Formula; Case; Theory; Remark; Result
H adatom on Mo(321) precovered with 2.7 CH2CHCH2 per nm²; periodic surface cell of 1.11 square nanometres; RPBE//rev-vdW-DF2; the same calculation in rev-vdW-DF2 missed its lab check on clean surfaces; "formation energy relative to H2(g) -0.57 eV; ΔE_ads relative to the clean surface (positive = weaker adsorption) 0.11 eV"
Al-vacancy defect near the interface of pseudomorphically strained Al0.5Ga0.5N on GaN(0001); 1.6 Å into the Al0.5Ga0.5N from interface 1, the Ga face, (0001), of GaN against Al0.5Ga0.5N, at a site bonded to 4 N, Fermi level at the VBM of GaN, against fcc Al; HISS; "one site in one model; a broken-symmetry spin state; a hybrid's energy for a metal is a doubtful reference; not checked against measurements"; defect formation energy in charge state +1 8.57 eV
silicon monovacancy near the interface of Si3N4 with the (001) face of silicon; 3.8 Å inside the Si as measured from interface 1, site with 4 bonds to Si, EF = 0 (VBM of Si), relative to elemental Si; HISS; "one site in one model; not checked against measurements"; defect formation energy in charge state +1 3.12 eV
near-interfacial Al atom occupying one Si site in a stack of SiO2 on the polar planes of 4H-SiC; 5.9 Å into the 4H-SiC from interface 1, the Si face, (0001), of 4H-SiC against SiO2, at a site bonded to 4 C, Fermi level at the VBM of 4H-SiC, against fcc Al and Si; HSE06; "one site in one model; a hybrid's energy for a metal is a doubtful reference; not checked against measurements"; "defect formation energy in charge state 0 1.99 eV; defect formation energy in charge state -1 2.54 eV"
CH3CH2CH2CH on the Al-terminated (10-11) surface of Ni2Al3; -; RPBE//rev-vdW-DF2; the same calculation in rev-vdW-DF2 missed its lab check; E_f (vs. CH4(g), H2(g)) 3.00 eV
adsorbed HCOO on Me-amd-precovered (3.1 nm⁻²) Ru(0001); 1.59 nm² cell, Me-amd: N,N'-dimethylacetamidinate; RPBE//rev-vdW-DF2; the same calculation in rev-vdW-DF2 missed its lab check on clean surfaces; ΔE_form with H2O, CH4 and H2 gases as the energy reference 2.83 eV
oxygen interstitial close to the amorphous HfO2/amorphous InGa3Zn2O8 interface; 0.2 Å into the amorphous InGa3Zn2O8 from interface 1, bonded to 1 Hf + 1 O + 1 Zn at charge 0, bonded to 1 Hf + 1 In + 1 Zn at charge -2, Fermi level at the VBM of amorphous InGa3Zn2O8, against O2 molecules; r2SCAN; "one site in one model; not checked against measurements"; defect formation energy in charge state -1 1.96 eV
interstitial H near the interface of SiO2 on relaxed Si0.75Ge0.25(001); 8.6 Å into the Si0.75Ge0.25 from interface 1, bonded to 2 Si at charge +1, bonded to 1 Si at charge -1, Fermi level at the VBM of Si0.75Ge0.25, against H2 molecules; r2SCAN; "one site in one model; not checked against measurements"; "defect formation energy in charge state +1 1.17 eV; defect formation energy in charge state 0 1.64 eV"
CHCN on Al/Ru-terminated RuAl(110); -; rev-vdW-DF2; this method missed its lab check; ΔE_form with CH4, NH3 and H2 gases as the energy reference 3.19 eV
cyclo[CCHCHCHCH](ads) on Rh(100); -; rev-vdW-DF2; this method missed its lab check; E_f (vs. CH4(g), H2(g)) 4.50 eV
atomic Al adsorbed on Al/Rh-terminated RhAl(110) precovered with 5.9 P per nm²; 1.01 nm² cell; rev-vdW-DF2; "this method missed its lab check on clean surfaces; the surface itself rearranges"; "formation energy referenced to solid Al -0.74 eV; ΔE_ads relative to the clean surface (positive = weaker adsorption) -0.14 eV"
H_i near the SiO2/Si(001) interface in model 2; 1.1 Å from interface 1 into the Si, 2×Si bonds at Q = +1, 1×Si bonds at Q = -1, EF at Si valence-band top, chemical potential from the isolated H2 molecule; r2SCAN; "one site in one model; includes a wider rearrangement of the stack; its depth differs with its charge; not checked against measurements"; defect formation energy in charge state -1 1.33 eV
Ge vacancy near the interface of pseudomorphic Si on Si0.75Ge0.25(001); 7.5 Å into Si0.75Ge0.25 from interface 1, 2 Ge/2 Si-bonded site, EF at VBM(Si0.75Ge0.25), Ge reservoir; r2SCAN; "one site in one model; a nearby site is lower; a lower state of another sort isn't counted; not checked against measurements"; defect formation energy in charge state -2 4.24 eV
cyclic surface species [CCHCHCHCH] on the Al termination of NiAl(100); -; rev-vdW-DF2; this method missed its lab check; E_f (vs. CH4(g), H2(g)) 4.47 eV
CH2C(O)CHCO adsorbed on Pt(111); -; RPBE//rev-vdW-DF2; the same calculation in rev-vdW-DF2 missed its lab check; ΔE_form with CH4, H2O and H2 gases as the energy reference 6.69 eV
adsorbed NH2NH on Me-amd-precovered (2.5 nm⁻²) Ir(111); 1.61 nm² cell, Me-amd: N,N'-dimethylacetamidinate; rev-vdW-DF2; this method missed its lab check on clean surfaces; E_f (vs. NH3(g), H2(g)) 0.91 eV
CH3CH(CH3)NC(CH)NCH(CH3)CH3 on Co/Si-terminated CoSi2(110); -; optB88-vdW//rev-vdW-DF2; the same calculation in rev-vdW-DF2 missed its lab check; ΔE_form with CH4, NH3 and H2 gases as the energy reference 5.76 eV
interstitial-type N defect near the boundary of a SiO2 layer on Si3N4; host a-SiO2, depth from interface 1: 1.2 Å, bonded neighbors: 1 N at q = +3, 3 Si at q = -3, Fermi level: VBM of a-Si3N4, reservoir: N2 molecules; HISS; "one site in one model; includes a wider rearrangement of the stack; the defect moves or rebonds away from this site; not converged with the cell's size; not checked against measurements"; defect formation energy in charge state -3 11.47 eV
Zr(CH2)(CH3) on aluminum-terminated D0₂₃-structured ZrAl3(110); -; optB88-vdW//rev-vdW-DF2; the same calculation in rev-vdW-DF2 missed its lab check; ΔEf (vs. Zr(s), CH4(g), H2(g)) 0.62 eV
atom of hydrogen bound to the Si-terminated (112) face of tetragonal WSi2 already covered with 12.1 extra silicon atoms per square nanometer; periodic surface cell of 1.24 square nanometres; RPBE//rev-vdW-DF2; "the same calculation in rev-vdW-DF2 missed its lab check on clean surfaces; the surface itself rearranges"; "formation energy relative to H2(g) -0.18 eV; ΔE_ads relative to the clean surface (positive = weaker adsorption) 0.35 eV"
interstitial H atom near the interface of a GeO2 layer on Ge(001); 0.3 Å into amorphous GeO2 from interface 1, bonded to 1 O at charge +1 and to 1 Ge at charge -1, EF at the Ge VBM, H2 molecule reference; HISS; "one site in one model; includes a wider rearrangement of the stack; the H stays a proton, with its electrons on the stack's own atoms; not converged with the cell's size; not checked against measurements"; defect formation energy in charge state 0 1.88 eV
C interstitial near the Al2O3/4H-SiC(0001) interface; 1.0 Å into the amorphous Al2O3 from interface 1, the Si face, (0001), of 4H-SiC against Al2O3, bonded to 1 O + 1 Si at charge +2, bonded to 1 Al + 1 H + 1 O + 1 Si at charge -2, Fermi level at the VBM of 4H-SiC, against graphite; r2SCAN; "one site in one model; includes a wider rearrangement of the stack; the defect moves or rebonds away from this site; not converged with the cell's size; not checked against measurements"; defect formation energy in charge state -2 8.19 eV
AlH(iPr-amd) adsorbed on Al/Cu-terminated θ-CuAl2(101); iPr-amd: N,N'-diisopropylacetamidinate; r²SCAN+rVV10//rev-vdW-DF2; the same calculation in rev-vdW-DF2 missed its lab check; formation energy w.r.t. Al(s) + CH4(g) + NH3(g) + H2(g) 5.54 eV
oxygen vacancy in amorphous In–Ti–O (In:Ti = 5:1); O site with 3 In + 1 Ti neighbours, averaged over 3 sites, EF = CBM, ½O2 reference; HSE06; "a learned potential made the glass; not checked against measurements; single trapped electrons weren't searched, and may be lower in hybrids"; formation energy in charge state +2 2.75 eV
SiH2Cl adsorbed on Si-terminated TaSi2(10-12) precovered with 9.2 Cl per nm²; periodic surface cell of 1.53 square nanometres; rev-vdW-DF2; "this method missed its lab check on clean surfaces; the surface itself rearranges; the layer rearranges into a higher form than its reference, and a lower one may exist; the layer has a lower arrangement that the search missed; may include a further rebuilding of the surface; the layer is metastable"; "ΔE_form with SiH4, HCl and H2 gases as the energy reference -0.55 eV; ΔE_ads relative to the clean surface (positive = weaker adsorption) 1.22 eV"
V_Si defect in the near-interface region of SiO2-on-Si0.5Ge0.5(001) with Si0.5Ge0.5 pseudomorphically strained to Si; 4.9 Å from interface 1 toward the Si0.5Ge0.5 interior, site neighbours 2 Ge + 2 Si, Fermi level at the valence-band edge of Si0.5Ge0.5, relative to elemental Si; HISS; "one site in one model; not checked against measurements"; defect formation energy in charge state +1 4.04 eV
Al(dmap)(CH3) adsorbed on Al/Cu-terminated η2-CuAl(001) (axes b < c < a); dmap: 1-dimethylamino-2-propoxide; r²SCAN+rVV10//rev-vdW-DF2; the same calculation in rev-vdW-DF2 missed its lab check; energy of formation from Al(s), CH4(g), H2O(g), NH3(g) and H2(g) 2.58 eV
atom of carbon bound to the silicon-terminated (110) face of Mo3Si already covered with 3.0 CO units per square nanometer; periodic surface cell of 1.35 square nanometres; optB88-vdW//rev-vdW-DF2; the same calculation in rev-vdW-DF2 missed its lab check on clean surfaces; "E_f (vs. CH4(g), H2(g)) 2.41 eV; ΔE_ads relative to the clean surface (positive = weaker adsorption) -0.03 eV"
Hf on Si's site near the interface of monoclinic HfO2(001) on amorphous SiO2; 1.6 Å into the amorphous SiO2 from interface 2, at a site bonded to 4 O, Fermi level at the VBM of monoclinic HfO2, against hcp Hf and Si; r2SCAN; "one site in one model; includes a wider rearrangement of the stack; not converged with the cell's size; not checked against measurements"; defect formation energy in charge state -2 9.53 eV
Ti(CH3)Cl2 on N/Ti-terminated TiN(100); -; rev-vdW-DF2; this method missed its lab check; formation energy w.r.t. Ti(s) + CH4(g) + HCl(g) + H2(g) -3.81 eV
interstitial O in amorphous In-Ga-Zn oxide (In:Ga:Zn = 1:2:1); at a site where it rests at charge 0 as a peroxide ion, with O bonded to Ga at 1.87 Å, Zn at 2.22 Å, and O bonded to Zn at 1.96 Å, In at 2.15 Å, Fermi level at the conduction band minimum, against ½O2; HSE06; "a learned potential made the glass; not checked against measurements, and a related check on crystals missed; one site in one model; includes a lasting rearrangement of the glass"; formation energy in charge state -2 -1.12 eV
F interstitial in amorphous In-Ga-Zn-O (In:Ga:Zn = 1:3:2); site where it relaxes to a fluoride ion in the -1 charge state, F coordinated to Zn (1.95 Å) and Ga (1.98 Å), Fermi level at the CBM, relative to ½F2; DD-PBE0; "a learned potential made the glass; not checked against measurements; one site in one model"; formation energy in charge state -1 -4.04 eV